Task: estimate the r²SCAN+U result for NaBiCo2F8 (space group Cmmm).
Answer: maximum spin moment within an atomic sphere 2.64 Bohr magnetons

Q: What does DFT-r2SCAN give for ThCoGa (space group P-62m)?
A: The minimum cobalt–gallium bond distance d_min is 2.55 Å and the minimum thorium–cobalt bond distance d_min is 2.88 Å.

Q: What does DFT-r2SCAN give for ScV2Ru3 (space group P4/mmm)?
A: The partial DOS of Sc 3d states at EF per eV and Sc atom is 0.22, the partial DOS of V 3d states at EF per eV and V atom is 1.29 and the partial DOS of Ru 4d states at EF per eV and Ru atom is 0.39.

Task: estimate the DFT-r2SCAN result for Zr2Ni6Si (space group C2/m).
Answer: small-sphere absorption in water over the 400–700 nm range 15 μm²/μm³ and small-sphere absorption in water over the 700–1350 nm range 4.4 μm²/μm³

Task: estimate the DFT-r2SCAN result for Rh4PdGa3 (space group P4/mmm).
Answer: elastic stiffness constant C11 319 GPa, elastic stiffness constant C12 130 GPa, elastic stiffness constant C13 186 GPa, elastic stiffness constant C33 252 GPa, elastic stiffness constant C44 107 GPa and elastic stiffness constant C66 45.3 GPa

Q: What does DFT-r2SCAN give for LiCa2NS (space group P4/mmm)?
A: The distance to the convex hull is 35 meV atom⁻¹, the cohesive energy of the solid is 4.11 eV atom⁻¹ and the crystallographic density Dx is 2.52 g cm⁻³.

Task: estimate the DFT-r2SCAN result for Pd6Cu5Ga (space group Cmmm).
Answer: ρλ product along the least favorable axis 15.0 ×10⁻¹⁶ Ω m²

Q: What does DFT-r2SCAN give for Ag4Ga (space group I4/m)?
A: The Fermi-level density of states is 0.27 per eV per atom.

Task: estimate the r²SCAN+rVV10 result for C12H9AgN4O3 (space group P-1).
Answer: average atomic basin volume of silver from Bader analysis 20.5 Å3, average atomic basin volume of carbon from Bader analysis 9.8 Å3, average atomic basin volume of oxygen from Bader analysis 15.3 Å3, average atomic basin volume of nitrogen from Bader analysis 11.4 Å3 and average atomic basin volume of hydrogen from Bader analysis 5.7 Å3

Task: estimate the DFT-r2SCAN result for SrMgBe2F8 (space group C2/m).
Answer: distance to the convex hull 31 meV atom⁻¹, cohesive energy of the solid 5.28 eV atom⁻¹ and crystallographic density Dx 3.13 g cm⁻³

Task: estimate the r²SCAN+rVV10 result for KAg2RuBr8 (space group P-1).
Answer: average atomic basin volume of potassium from Bader analysis 20.4 Å3, average atomic basin volume of silver from Bader analysis 19.8 Å3, average atomic basin volume of ruthenium from Bader analysis 14.1 Å3 and average atomic basin volume of bromine from Bader analysis 32.7 Å3

Task: estimate the r²SCAN+U result for RbCeCoO4 (space group P21/m).
Answer: maximum spin moment within an atomic sphere 2.69 Bohr magnetons

Q: What does DFT-r2SCAN give for Sc3ZnN (space group Imma)?
A: The partial DOS of Sc 3d states at EF per eV and Sc atom is 0.16, the partial DOS of Zn 3d states at EF per eV and Zn atom is 0.005 and the partial DOS of N 2p states at EF per eV and N atom is 0.004.

Q: What does DFT-HSE06 give for ScIrO4 (space group P21/c)?
A: The hole effective mass along the heaviest direction is 19 m_0, the density of states effective mass of holes is 9.9 m_0 and the effective density of states in the valence band at 300 K is 7.8e+20 cm⁻³.

Q: What does DFT-r2SCAN give for NbRhP (space group Pnma)?
A: The small-sphere absorption in water over the 400–700 nm range is 10 μm²/μm³ and the small-sphere absorption in water over the 700–1350 nm range is 4.0 μm²/μm³.

Q: What does DFT-r2SCAN give for Y2MgSi2 (space group P4/mbm)?
A: The average atomic basin volume of yttrium from Bader analysis is 17.1 Å3, the average atomic basin volume of magnesium from Bader analysis is 12.6 Å3 and the average atomic basin volume of silicon from Bader analysis is 31.0 Å3.